Calculated properties

1. amorphous mixed oxide of indium, gallium and zinc in the atomic proportions 1:3:6, O atom (bonded to 1 Ga and 3 Zn; 2.74 Å from the defect) at an O vacancy (charge 0; the missing O was bonded to 1 Ga and 3 Zn; nearest metals Ga at 1.4 Å, Zn at 1.7 Å, Zn at 1.8 Å, Zn at 2.5 Å and Zn at 3.5 Å): LAK on r2SCAN geometries (remark: such values missed their lab check; a learned potential made the glass) C_Q(¹⁷O) -2.88 MHz
2. hydroxylated α-cristobalite SiO<sub>2</sub>(101) (single silanols, 4.9 OH/nm²), Ru atom (in CHO2Ru; bonded to 2 O, and to 2 O of the surface) of the adsorbed product of the step O-Ru(C5H5)* + HCOOH → O-Ru(O2CH)* + CpH (earlier: RuCp2 binds at O-H and loses Cp as CpH), at a coverage of 0.61/nm²: r2SCAN ΔSCF on r2SCAN+rVV10 geometries (remark: not checked against measurements; the product may have lower forms; about the mean of a spin-split line; less sure for a transition metal in a compound) core-level Ru 3d5/2 binding-energy shift (relative to Ru bonded to 10 C in gaseous RuCp2) 1.97 eV, initial-state part of the Ru 3d5/2 shift (relative to Ru bonded to 10 C in gaseous RuCp2) 1.62 eV, final-state (screening) part of the Ru 3d5/2 shift (relative to Ru bonded to 10 C in gaseous RuCp2) 0.35 eV
3. C-type Y<sub>2</sub>O<sub>3</sub>, substitutional nitrogen impurity at the oxygen site, total magnetic moment 2 μB for q = +3 and 1 μB for q = +2: HSE06 + one-dimensional multiphonon theory (remark: it has rearranged away from the named sites; one charge is never the lowest (negative U); the host also self-traps holes; the repulsion is overstated; such values missed their lab check badly, and real capture can be far faster) σ<sub>p</sub>(T = 300 K) for direct multiphonon capture of a hole at a defect of charge +2 2.9e-22 cm², σ<sub>p</sub>(T = 150 K) for direct multiphonon capture of a hole at a defect of charge +2 3.7e-24 cm², σ<sub>p</sub>(T = 450 K) for direct multiphonon capture of a hole at a defect of charge +2 2.1e-21 cm², C<sub>p</sub> (300 K, direct multiphonon capture, defect charge q = +2 before capture) 2e-15 cm³/s, local Arrhenius activation energy of the cross-section for capturing a hole at charge +2, near 300 K 0.14 eV
4. reaction Hf(CH3)2Cp2* → Hf(CH3)2(Cp)* + (Cp)* on Si-terminated HfSi(210) (axes b < c < a): r2SCAN+rVV10//rev-vdW-DF2 (remark: the same calculation in rev-vdW-DF2 missed its lab check; DFT didn't follow the whole path) activation energy from the adsorbed reactant 1.24 eV, E<sub>TS</sub> relative to the gas-phase reactant -0.16 eV
5. an N vacancy near the interface of pseudomorphic Al0.5Ga0.5N on GaN(0001), 6.0 Å into the Al0.5Ga0.5N from interface 1, the Ga face, (0001), of GaN against Al0.5Ga0.5N, at a site bonded to 2 Al + 2 Ga: hybrid DFT (HSE06) (remark: one site in one model) net spin moment of the cell at charge 0 1 μB, shortest interatomic distance across the vacant site, Al-Ga, for charge state q = 0 3.04 Å, maximum on-site spin moment from Hirshfeld partitioning, on Ga, charge state 0 0.21 μB
6. elementary step MoO<sub>2</sub>Br<sub>2</sub>* + Al* ⟶ MoO<sub>2</sub>Br* + AlBr* on Al-precovered Mo(321) at 5.4 Al per nm², periodic surface cell of 1.11 square nanometres: rev-vdW-DF2 (remark: this method missed its lab check on clean surfaces' barriers; it may split as it lands) activation energy E<sub>a</sub> (reference: reactants adsorbed separately) 0.32 eV
7. a Si dangling bond (backed by three O) with B in place of the Si near the interface of SiO2 on Si0.5Ge0.5(001) strained to Si, 3.2 Å into the amorphous SiO2 from interface 2: HISS (remark: one site in one model; not checked against measurements) passivation reaction energy (negative if exothermic) exchanging atoms with α-rhombohedral B and Si (Fermi level at mid-gap of Si0.5Ge0.5) -1.00 eV
8. solid Os(cod)(C6H4F2) (C6H4F2 has SMILES Fc1ccc(F)cc1), molecular crystal (space group P212121, 4 formula units/primitive cell), hypothetical packing transplanted from the Ru analogue: rev-vdW-DF2 (remark: this method missed its lab check on differences between like compounds; this functional's sublimation energies depend on the pseudopotentials) electronic sublimation energy (no vibrational corrections) 106.3 kJ mol⁻¹, ΔH<sub>sub</sub>(298 K) estimated as ΔE<sub>static</sub> − 2RT 101.3 kJ mol⁻¹, crystal dissociation energy into unrelaxed monomers 107.6 kJ mol⁻¹, ΔE<sub>relax</sub> (isolated molecule, crystal geometry → optimized geometry) -1.3 kJ mol⁻¹
9. monoclinic (P21/c) Hf0.75Zr0.25O2 with Gd on 6.25% of the cation sites and compensating vacancies on 1.56% of the O sites, stress-free, one quasi-random Hf23Zr7Gd2O63 cell: DFT (PBEsol) (remark: not checked against measurements) shortest cell edge in the pseudocubic setting 5.143 Å, intermediate pseudocubic lattice parameter 5.195 Å, largest of the three pseudocubic cell lengths 5.308 Å
10. OH-terminated amorphous HfO<sub>2</sub> (6.7 OH nm⁻²), band of the O-H stretch of OH bonded to two Hf (the lower in wavenumber of 2 such; one mode per cell) at the reacting site after the step O-HfCl3* + H2O → O-HfCl2(OH)* + HCl (earlier: HfCl4 binds at O-H and loses Cl as HCl), slab model with a cell area of 1.2 nm²: DFT (PBEsol) (remark: one small patch, and a learned potential made the glass; the product may have lower forms) mean internuclear distance r of the bonds taking part in the stretch 0.979 Å
11. luzonite Ga<sub>0.75</sub>Al<sub>0.25</sub>As, substitutional phosphorus impurity at the gallium site, ordered alloy: hybrid DFT (HSE06) free-to-bound emission linewidth at 300 K (electron capture in charge state +2) 0.23 eV
12. bare Ni(111) substrate, ordered monolayer of the thiol C11H22S (R-SH → RS* + ½ H2, R = undec-10-enyl), packing density 4.81 molecules/nm², 1 per supercell: rev-vdW-DF2 (remark: not checked against measurements) reaction energy per molecule relative to the uncoated surface and gas-phase molecules (negative = favorable) -2.45 eV, reaction energy per unit area relative to the uncoated surface and gas-phase molecules (negative = favorable) -11.8 eV/nm², WF of the uncoated surface 5.36 eV
13. aqueous species Mn(H<sub>3</sub>SiO<sub>4</sub>)(H<sub>2</sub>O)<sub>5</sub>²⁺, octahedral, quintet, ligand bound by 1 O, protonated at O ×3; ligand, in any protonation state: silicate: ωB97M-V/SMD//B3LYP-D4 with no outer waters Wiberg bond index (WBI) for Mn–O(ligand) 0.71, lowest Mn–O(H2O) WBI 0.19, Mn–H₂O Wiberg bond order (highest value) 0.30
14. β-Ga<sub>2</sub>O<sub>3</sub> [C2/m], substitutional lead impurity at the gallium site, charge -1, on the Ga site with 6 O at 1.94 to 2.07 Å, atom: Pb with 6 O at 2.28 to 2.47 Å, part of the defect: HSE06 ΔSCF on r2SCAN geometries (remark: such values missed their lab check, which had only other elements; the frozen core may make Pb's shifts too large) Pb 4f binding energy minus that of lead substituting for gallium in charge state +1 -2.39 eV
15. amorphous mixed oxide of indium, gallium and zinc in the atomic proportions 2:1:3, Zn atom (bonded to 4 O; 3.77 Å from the defect) at interstitial H (charge -1; as H on metal; nearest metals In at 1.8 Å, Ga at 1.9 Å, Zn at 2.5 Å, Zn at 3.2 Å and In at 3.3 Å): DFT (r2SCAN) (remark: such values missed their lab check; a learned potential made the glass; usually not the lowest form at this charge; includes a lasting rearrangement of the glass) QCC C_Q for Zn-67 13.8 MHz, asymmetry η<sub>Q</sub> of the quadrupole coupling tensor 0.69
16. clean (10-10) surface of GaN, etch step *GaCl + Cl2(g) → *GaCl-Cl + Cl (on 1 N), where Cl is shared with Ga (Cl2 splitting its Cl-Cl bond; once the site has reacted with 1 Cl2), in-plane supercell area: 0.99 nm2: HSE06-D3(BJ)//r2SCAN+rVV10 (remark: not checked against measurements; a barrierless path may exist; a higher saddle may lie on the way; a lower path may exist; other bonds change too; the product is barely a minimum; the product isn't quite the equation's; the saddle covers only a later part of the step; the saddle covers only part of the step) reverse barrier 0.05 eV
17. bare Pt(111), Ti atom (in C6H18N3Ti; bonded to 3 N, and to 3 Pt of the surface) of the adsorbed product of the step Ti(NMe2)4 → Ti(NMe2)3* + NMe2*, coverage 0.94 per nm²: r2SCAN ΔSCF on r2SCAN+rVV10 geometries (remark: not checked against measurements; the program warned about the relaxation's electronic state; the product may have lower forms; less sure for a transition metal in a compound) core-level Ti 2p3/2 binding-energy shift (relative to Ti bonded to 4 N in gaseous Ti(NMe2)4, after adding the adsorbate-free surface's work function) 0.23 eV, initial-state part of the Ti 2p3/2 shift (relative to Ti bonded to 4 N in gaseous Ti(NMe2)4, after adding the adsorbate-free surface's work function) 2.94 eV, final-state (screening) part of the Ti 2p3/2 shift (relative to Ti bonded to 4 N in gaseous Ti(NMe2)4, after adding the adsorbate-free surface's work function) -2.71 eV
18. TaN [P-6m2], I trapped at a vacancy of N: PBEsol on rescaled r2SCAN geometries (remark: not checked against measurements; the small cell strains the interstitial, raising its energy; the small cell strains the trapped impurity, raising its energy) log10 of the vacancy concentration per host atom required to trap 50% of the I at 100 °C -112.0, log10 of the vacancy concentration per host atom required to trap 50% of the I at 400 °C -61.9, log10 of the vacancy concentration per host atom required to trap 50% of the I at 800 °C -38.6
19. the aqueous cleavage of the Si-O bond of SiF-O at a corner of the prism Si6O9, on the edge between its two triangles, whose other corners bear H (a cluster model of SiO2) by water, 3 further explicit waters, in pure water, associative path: PBE0-D3(BJ)/SMD//B3LYP-D4 (remark: this method missed its lab check) Gibbs free energy of the reactant complex relative to the separated reactants at 25 °C 20.5 kJ mol⁻¹, Gibbs free energy of the first transition state (Si-O bond formation) relative to the separated reactants at 25 °C 41.9 kJ mol⁻¹, G(first intermediate, adduct) − G(separated reactants) at 25 °C 32.6 kJ mol⁻¹, G<sub>rel</sub> of the 2nd TS (H transfer, 25 °C, reference: reactants at infinite separation) 47.0 kJ mol⁻¹, ΔG(IM2) relative to isolated reactants (adduct, T = 25 °C) 37.8 kJ mol⁻¹, Gibbs free energy of TS3 (2 H transfers) relative to the separated reactants at 25 °C 60.2 kJ mol⁻¹
20. the aqueous cleavage of the Si-Si bond of SiH(OH)2-SiH3 (a cluster model of silicon) by HF2⁻ with NH4⁺, 3 further explicit waters, etchant at 1 mol/L, its parts already together, associative path: PBE0-D3(BJ)/SMD//B3LYP-D4 (remark: this method missed its lab check; in ωB97M-V/SMD it lies below a neighboring minimum, so is no barrier from that side) Gibbs free energy of TS3 (3 H transfers) relative to the separated reactants at 25 °C 33.6 kJ mol⁻¹
21. Si4O5N2 on Si(001), Si dangling bond (backed by three Si, a centre of the Pb family) with added Br near the interface, 0.9 Å into the Si from interface 1: DFT (r2SCAN) (remark: one site in one model; shallow levels aren't counted; a lower structure may be missing) thermodynamically stable charge state across the entire band gap of Si 0.00 e
22. amorphous In-Zn mixed oxide with a molar In-to-Zn ratio of 2:1, O atom (bonded to 3 In and 1 Zn; 3.44 Å from the defect) at interstitial H (charge -1; as a hydroxyl; nearest metals In at 2.2 Å, In at 2.5 Å, Zn at 2.5 Å, In at 2.9 Å and Zn at 3.2 Å): LAK on r2SCAN geometries (remark: such values missed their lab check; a learned potential made the glass; it may ionize in a larger cell; metals trap two of the electrons, and in HSE06 such forms are almost never as stable as charge +1; the sign means little, as η is near 1) C_Q(¹⁷O) -2.24 MHz
23. N1 W1 [Pm-3m], one O atom captured by the N monovacancy, oxygen absorbed from gaseous O<sub>2</sub> at a site bordered by 4 W, counting the cost of creating the vacancy by moving one N to its elemental phase: DFT (r2SCAN) (remark: not checked against measurements) E<sub>sol</sub> (no ZPE) -2.19 eV, zero-point-corrected energy of solution ΔE<sub>sol</sub> -2.15 eV
24. RuAl(110) surface carrying 1.0 Br atoms per nm² on its terrace, etch step *Ru + *Br → RuBr(g) (the Ru is an adatom, and takes Br from the terrace), in-plane supercell area: 1.00 nm2: RPBE//r2SCAN+rVV10 (remark: not checked against measurements; its electronic state is in doubt; r2SCAN+rVV10's magnetism here may be an artefact) reaction barrier 0.18 eV, reverse reaction barrier with the products still adsorbed 0.55 eV
25. Te1 Zn1, substitutional germanium impurity at the zinc site, neutral, defect concentration 1 × 10²⁰ cm⁻³: HSE06 (partly with r2SCAN force constants) + T-matrix and Boltzmann transport (remark: the same calculation in r2SCAN missed its lab check; from a small supercell, whose images affect the defect strongly) lattice thermal conductivity (LTC) at T = 200 K 10.1 W/mK, lattice thermal conductivity (LTC) at T = 400 K 5.75 W/mK, lattice thermal conductivity (LTC) at T = 600 K 3.97 W/mK
26. substitutional silicon (Si_Al) near the interface in an amorphous Al<sub>2</sub>O<sub>3</sub>-on-InGa<sub>3</sub>Zn<sub>2</sub>O<sub>8</sub> stack, both layers amorphous, interface 2, depth 1.9 Å into a-Al<sub>2</sub>O<sub>3</sub>, 4 oxygen neighbors: TASK (remark: one site in one model; shallow levels aren't counted) equilibrium charge state over the entire bandgap of amorphous InGa<sub>3</sub>Zn<sub>2</sub>O<sub>8</sub> 1 e
27. gaseous Y(NH2)(NMe2)2, name: amidobis(dimethylamido)yttrium: G0W0@ωB97X-D3(BJ)//ωB97X-D3(BJ) (remark: not checked against measurements) vertical ionization energy from occupied level 1 (counted from the HOMO, degenerate levels as one) 7.7 eV, vertical ionization energy from occupied level 2 (counted from the HOMO, degenerate levels as one) 8.0 eV, vertical ionization energy from occupied level 3 (counted from the HOMO, degenerate levels as one) 8.8 eV, vertical ionization energy from occupied level 4 (counted from the HOMO, degenerate levels as one) 10.3 eV, vertical ionization energy from occupied level 5 (counted from the HOMO, degenerate levels as one) 11.6 eV, vertical ionization energy from occupied level 6 (counted from the HOMO, degenerate levels as one) 12.7 eV
28. Al1 Ni1 [Pm-3m], fluorine-oxygen complex with each atom occupying its own nickel vacancy in an off-centre position, CsCl type structure, 108-site supercell, 4.52 Å apart, on lattice sites 4.96 Å apart, sharing no host neighbours, F beside 2 Al, O beside 4 Al and 1 Ni: DFT (r2SCAN) change in relaxation volume upon pair formation 0.0 Å³, maximum host-atom displacement 0.29 Å, partial charge on fluorine from Bader analysis -1.00 e, shortest fluorine-aluminum distance 1.91 Å, off-centre shift of fluorine relative to its lattice site 0.75 Å, partial charge on oxygen from Bader analysis -1.72 e
29. C on Si's site near the interface of pseudomorphic Si0.75Ge0.25 on Si(001), Si<sub>0.75</sub>Ge<sub>0.25</sub> side of interface 1, depth 2.1 Å, 4 Si first neighbours: DFT (r2SCAN) (remark: one site in one model; shallow levels aren't counted) charge state stable throughout the band gap of Si<sub>0.75</sub>Ge<sub>0.25</sub> 0.00 e
30. Cr-doped rocksalt GaN with 25% of the cation sites substituted, fully relaxed, single Ga<sub>36</sub>Cr<sub>12</sub>N<sub>48</sub> SQS: r2SCAN+rVV10 (remark: an electronic state is unsure) mean q<sub>B</sub>(Ga) 1.76 e, mean q<sub>B</sub>(Cr) 1.63 e, mean q<sub>B</sub>(N) -1.73 e
31. V_O with added N near the a-HfO<sub>2</sub>/a-SiO<sub>2</sub> interface, 5.5 Å from interface 1 on the amorphous HfO<sub>2</sub> side: HISS (remark: one site in one model; a metastable level in HSE06; the same calculation in HSE06 missed its lab check) thermodynamic charge-state transition energy (+1/0) measured from the valence band top of amorphous HfO<sub>2</sub> 2.34 eV
32. polar orthorhombic (Pca21) Hf0.5Zr0.5O2 with N on 3.12% of the anion sites and F on 3.12% of the anion sites, stress-free, one quasi-random Hf16Zr16O60N2F2 cell, single domain, axis 1 the long one and 3 along the polarization as counted from fluorite: DFT (PBEsol) (remark: not checked against measurements) elastic tensor component C<sub>11</sub> 380 GPa, elastic tensor component C<sub>22</sub> 387 GPa, elastic tensor component C<sub>33</sub> 388 GPa, elastic tensor component C<sub>23</sub> 133 GPa, elastic tensor component C<sub>13</sub> 117 GPa, elastic tensor component C<sub>12</sub> 149 GPa